DFT results

Calculations on orthorhombic ordered Cd<sub>0.5</sub>Hg<sub>0.25</sub>Zn<sub>0.25</sub>Se<sub>0.75</sub>S<sub>0.25</sub> (space group #25) (+2.4% biaxial strain in (001), no Poisson relaxation) with HSE06 (remark: without LO-TO splitting) yield a highest zone-center phonon of 251 cm⁻¹.

Calculations on PtSe (space group R3m) (+3% biaxial strain in the (0001) plane, other dimensions held) with r2SCAN yield a mean distance to the nearest neighbour of 2.565 Å, a shortest distance from Se to its first shell of neighbours of 2.565 Å and a longest distance from Se to its first shell of neighbours of 2.703 Å.

Calculations on BaNiGe (space group P4/nmm) with MACE-MPA-0 (machine-learned potential) yield a bulk modulus of 23 GPa.

Calculations on trigonal GeAs<sub>4</sub>STe<sub>6</sub> (space group #164) with BEEF-vdW yield a volume of 28 Å³ per atom.